First-principles data

crystal & case & theory & remark & result \\
\hline
chlorine-passivated Si0.5Ge0.5(100)-2×1 surface with a single Cl bonded to every dimer atom & etch step (*Ge)2(*SiCl)GeCl + HCl(g) → (*Ge)(*SiCl)GeCl2 + *GeH (HCl breaking the Ge-Ge back bond), central Ge, starting bonds to Cl/Ge/Ge/Si = 2.16/2.44/2.45/2.47 Å, dissociation of the 2.45 Å bond, 1.22 nm² per cell & transition-state theory on r2SCAN+rVV10 & this method missed its lab check on barriers; a lower path may exist; one random arrangement of the alloy & log10(r/s⁻¹) for barrier crossing per vacant site from the gas at 1 Torr and 25 °C -23.0; log10(r/s⁻¹) for barrier crossing per vacant site from the gas at 1 Torr and 250 °C -11.9; log10(r/s⁻¹) for barrier crossing per vacant site from the gas at 1 Torr and 600 °C -5.9; log10(k/s⁻¹) for barrier crossing from the adsorbed state at 25 °C -16.9; log10(k/s⁻¹) for barrier crossing from the adsorbed state at 250 °C -4.9 \\
Si(111), with one H on each top Si atom & etch step (*Si)3Si• + CH3Cl(g) → (*Si)3SiCl + CH3(g) (the dangling bond taking Cl from CH3Cl), 1.15 nm² cell & transition-state theory on rev-vdW-DF2//r2SCAN+rVV10 & r2SCAN+rVV10 missed its lab check on barriers; semilocal DFT tends to lower or remove radicals' barriers & log10(r/s⁻¹) for barrier crossing per vacant site from the gas at 1 Torr and 25 °C 3.5; log10(r/s⁻¹) for barrier crossing per vacant site from the gas at 1 Torr and 250 °C 3.5; log10(r/s⁻¹) for barrier crossing per vacant site from the gas at 1 Torr and 600 °C 3.8; log10(k/s⁻¹) for barrier crossing from the adsorbed state at 25 °C 9.5; log10(k/s⁻¹) for barrier crossing from the adsorbed state at 250 °C 10.7 \\
(101)-oriented alpha-cristobalite SiO2 with a silanol number of 4.9 OH/nm2 (all single silanols) & reaction O-SiH(NMe2)2* + NH2 → O-Si(NMe2)2* + NH3 (hydrogen abstraction by a radical; following O-H* + SiH(NMe2)3 → O-SiH(NMe2)2* + HNMe2; the grafted Si is bonded to one O of the surface), periodic cell with a 1.63 nm² cross section & transition-state theory on r2SCAN+rVV10 & not checked against measurements; depends by tenths of an eV on whether the radical is hydrogen-bonded; depends on whether the radical takes a hydrogen bond & log10(r/s⁻¹) per free site from the gas at 1 Torr and 200 °C 5.0; log10(r/s⁻¹) per free site from the gas at 1 Torr and 300 °C 4.6; log10(r/s⁻¹) per free site from the gas at 1 Torr and 400 °C 4.3 \\
β-Si3N4(0001) surface with 6.0 NH2 and 6.0 NH groups per nm² & etch step (*N)2(*NH)SiF + H2O(g) → (*N)2SiF(OH)···*NH2 (H2O adding across the Si-N back bond (to *NH)), lateral cell area of 1.50 nm² & transition-state theory on ωB97M-V//r2SCAN+rVV10 with a CCSD(T) cluster correction & r2SCAN+rVV10 missed its lab check on barriers & log10(rate/s⁻¹) per free site, from the gas at 1 Torr and 25 °C -23.1; log10(rate/s⁻¹) per free site, from the gas at 1 Torr and 250 °C -12.5; log10(rate/s⁻¹) per free site, from the gas at 1 Torr and 600 °C -6.8; log10(k/s⁻¹) from the adsorbed state at 25 °C -19.4; log10(k/s⁻¹) from the adsorbed state at 250 °C -6.4; log10(k/s⁻¹) from the adsorbed state at 600 °C 0.5 \\